## ordered Zr₀.₅Ti₀.₅N (C2, #5)
r2SCAN+D3(BJ)-ATM results
E_form: -1.94 eV per atom